Computed values

DFT-PBEsol predicts that MgHfN$_2$ in I4$_1$/amd, No. 141 (temperature: 300) has a κ$_l$,avg (300 K, isotopically pure, BTE, PBEsol) of 15.76 W/mK, a τ$_{4ph}$⁻¹/τ$_{tot}$⁻¹ of heat-carrying modes (300 K, BTE, PBEsol) of 10.2 % and a phonon mean free path at 50% cumulative lattice thermal conductivity at room temperature (BTE, PBEsol) of 227.6 nm.